Simulation summary

Crystal & Functional & Remark & ρ [g cm⁻³] \\
\hline
amorphous ZnO-doped In$_2$O$_3$ (14.8 mol% ZnO) & r2SCAN+rVV10 & a learned potential made the glass & 6.78 \\
amorphous In$_2$O$_3$–Al$_2$O$_3$–ZnO (66.4 mol% In$_2$O$_3$, 20.6 mol% Al$_2$O$_3$, 13.1 mol% ZnO) & r2SCAN+rVV10 & a learned potential made the glass & 6.16 \\